α-quartz silica [P3₂21], V_O defect, net spin 1 μB at charge +1 and 0 μB at charge 0, in a metastable form at charge 0 by DFT-HSE06 (remark: one charge is never the lowest (negative U)) -> mass-weighted displacement ΔQ between the charge states (+1/0) 2.33 amu^½ Å, largest displacement of an atom between the charge states (+1/0) 0.34 Å
α-germanium, V_Ge-Fᵢ pair, net spin 2 μB at charge -1 and 1 μB at charge -2 by DD-r²SCAN (remark: the spin is unsure) -> mass-weighted displacement ΔQ between the charge states (-1/-2) 6.06 amu^½ Å, largest displacement of an atom between the charge states (-1/-2) 0.79 Å
diamond cubic silicon [Fd3̄m], Sn_Si-Hᵢ pair, net spin 1 μB at charge 0 and 0 μB at charge -1 by HISS (remark: one charge is never the lowest (negative U)) -> mass-weighted displacement ΔQ between the charge states (0/-1) 1.72 amu^½ Å, largest displacement of an atom between the charge states (0/-1) 0.13 Å
monoclinic HfO2 [P21/c], interstitial Co, net spin 2 μB at charge +3 and 1 μB at charge +2 by DD-r²SCAN -> mass-weighted displacement ΔQ between the charge states (+3/+2) 1.91 amu^½ Å, largest displacement of an atom between the charge states (+3/+2) 0.07 Å
beta-silicon nitride, N_Si defect, net spin 1 μB at charge -4 and 0 μB at charge -5 by HISS (remark: one charge is never the lowest (negative U); the same atoms are lower as another defect; an unsure charge correction) -> mass-weighted displacement ΔQ between the charge states (-4/-5) 3.54 amu^½ Å, largest displacement of an atom between the charge states (-4/-5) 0.60 Å
beta-Ga2O3 [C2/m], Mn on Ga's site, on the Ga site with 6 O neighbours at a mean 2.00 Å, net spin 3 μB at charge +1 and 4 μB at charge 0 by DD-r²SCAN -> mass-weighted displacement ΔQ between the charge states (+1/0) 2.06 amu^½ Å, largest displacement of an atom between the charge states (+1/0) 0.24 Å
wurtzite gallium nitride [#186], technetium on the gallium site, total magnetic moment 1 μB for q = +1 and 0 μB for q = 0 by DD-r²SCAN -> mass-weighted displacement ΔQ between the charge states (+1/0) 1.04 amu^½ Å, largest displacement of an atom between the charge states (+1/0) 0.07 Å
4H-silicon carbide, P_Si-Hᵢ pair, on the hexagonal site of Si, net spin 1 μB at charge +1 and 0 μB at charge 0, in a metastable form at charge 0 by DFT-r2SCAN (remark: one charge is never the lowest (negative U)) -> mass-weighted displacement ΔQ between the charge states (+1/0) 1.22 amu^½ Å, largest displacement of an atom between the charge states (+1/0) 0.19 Å